Within LAK on r2SCAN geometries, an O atom (bonded to 3 Ga at 1.85 to 1.98 Å) (the lower in coupling of 2 such) in amorphous Ga2O3 (defect-free, quenched sample 3) (remark: such values missed their lab check; a learned potential made the glass) is found to have a ¹⁷O quadrupole coupling C_Q (eQV_zz/h) of -3.32 MHz. Within ωB97M-V//r2SCAN+rVV10, BH3 on clean monoclinic ZrO2(-111) (coverage 0.75 per nm², intact) (remark: not checked against measurements) is found to have a binding energy relative to ½ B2H6 (negative = more stable than ½ B2H6) of -1.34 eV. gaseous ZnMeBr (name: bromo(methyl)zinc) was studied in r2SCAN-D4//ωB97X-D3(BJ) (remark: not checked against measurements), where its AIE equals 9.99 eV, its adiabatic electron affinity equals 0.35 eV and its vertical electron detachment energy of the anion equals 1.43 eV. Within optB88-vdW//rev-vdW-DF2, an adlayer of CN on Co(0001) (0.85 nm² cell) (remark: not checked against measurements; the surface itself rearranges) is found to have an integral formation energy per adsorbate at 5.9 nm⁻² coverage, vs. CH4(g), NH3(g) and H2(g) of 2.04 eV and an integral formation energy per adsorbate at 7.1 nm⁻² coverage, vs. CH4(g), NH3(g) and H2(g) of 2.17 eV. Within PBE0-D3(BJ)//ωB97X-D3(BJ), the gas-phase dissociative ionization e⁻ + CoCl(tmeda) → CoCl + tmeda⁺ + 2 e⁻ (tmeda: tetramethylethylenediamine) (remark: not checked against measurements; the double hybrid and the other functionals disagree) is found to have a minimum energy thermochemically required for the reaction at 0 K of 8.94 eV. The reaction Ni* + 2 Cl* + 2 NH3(g) → NiCl2(NH3)2(g) at the added Ni atom (originally bonded to 4 Cl) on NiCl2(10-14) + 1 NiCl2 unit (1.44 nm² cell) was studied in HSE06-D3(BJ)//r2SCAN+rVV10 (remark: not checked against measurements; another spin state is close in energy), where its overall ΔE per removed atom equals -0.78 eV. Within DFT (PBEsol), a single Cl adatom on Mo(110) (remark: the same calculation in r2SCAN+rVV10 missed its lab check on barriers) is found to have a lowest hopping diffusion barrier of 0.229 eV. Within r2SCAN on r2SCAN+rVV10 geometries, an F atom (in C4HF5, which has no bond to the surface; bonded to C; F-C 1.34 Å) of reacted hexafluorobutadiene (split into C4HF5 (with H from the slab, with no bond to the surface) and HF (with H from the slab, with no bond to the surface)) on TiN(111) with a complete O monolayer at the would-be N positions and 1/3 ML of H bound to O (coverage 1.08 per nm²) (remark: an idealized termination; other products may be lower; a charge-transfer final state, so the main line may lie higher) is found to have a QTAIM charge of F in the presence of the core hole, including the hole's charge of 0.02 e and an adsorbate Bader electron gain in the core-hole state (overstates charge transfer) of 0.46. Within ωB97M-V//r2SCAN+rVV10, an amorphous Si2N2O surface (NH2: 1.7 nm⁻², OH: 3.4 nm⁻², NH: 3.4 nm⁻²) with adsorbed CO (coverage 0.85 per nm², intact) (remark: not checked against measurements; one small patch, and a learned potential made the glass; the surface is metastable, as it has a lower form; at best metastable, as a reacted form is lower in r2SCAN+rVV10) is found to have an adsorption energy (negative if bound) of -0.23 eV. An O atom (bonded to 4 In at 2.08 to 2.65 Å) in amorphous In-Ga oxide (In:Ga = 3:1) (defect-free, quenched sample 1) was studied in HSE06 on r2SCAN geometries (remark: such values missed their lab check; a learned potential made the glass), where its ¹⁷O quadrupole coupling C_Q (eQV_zz/h) equals 3.07 MHz. An O atom (bonded to 3 In at 2.06 to 2.15 Å) in non-crystalline In–Ga–Zn oxide with [In]:[Ga]:[Zn] = 2:1:1 (defect-free, quenched sample 4) was studied in HSE06 on r2SCAN geometries (remark: such values missed their lab check; a learned potential made the glass), where its ¹⁷O quadrupole coupling C_Q (eQV_zz/h) equals 5.77 MHz. Within PBE0-D3(BJ)//ωB97X-D3(BJ), electron-impact cracking of Si(CF3)Cl3 gas to SiCl3⁺ + CF3 + 2e⁻ (remark: not checked against measurements) is found to have a minimum energy thermochemically required for the reaction at 0 K of 11.32 eV.